First-principles data

WCu5Si4 (P4/mmm, #123) was studied in r²SCAN, where its E_f equals 0.35 eV atom⁻¹.
Ga2ZnCuY4 (R-3m, #166) was studied in PET-OMat-S (machine-learned potential), where its E_f equals -0.47 eV atom⁻¹.
Cd2Hg2S3Te (P4mm, #99) was studied in TPSS, where its average DOS within approximately ±0.2 eV of the Fermi level equals 0.173 states/eV per atom.
Within PBEsol+U, zirconium orthogermanate (Cm, #8) (in the TiGeO4 lattice) (remark: doubtful) is found to have a harmonic average of the effective mass of holes over crystal directions of 6.789 mₑ.
AuLaZn2Te4 (P2/m, #10) (under an applied pressure of 3 GPa) was studied in r²SCAN (remark: doubtful: the cell's symmetry or starting geometry may have kept it from a lower structure), where its lattice parameter along the a axis equals 6.984 Å, its unit-cell parameter b equals 4.275 Å, its c-axis length equals 7.392 Å, its calculated density equals 7.741 g/cm^3, its mean nearest-neighbour distance equals 2.760 Å and its smallest first-neighbour distance of zinc equals 2.636 Å.
Nb2GeSe2 (R-3m, #166) was studied in rev-vdW-DF2, where its average DOS within approximately ±0.2 eV of the Fermi level equals 0.572 states/eV per atom.
AlAgY (C2/m, #12) was studied in LDA (remark: doubtful: it includes the strain energy of another functional's geometry), where its energy relative to the Imm2 phase equals 22.56 meV atom⁻¹.
Within GGA-PBEsol, CaTiPb2O6 (F-43m) (on the lattice of SrTiPb2O6) is found to have an electron effective mass of 0.36 mₑ.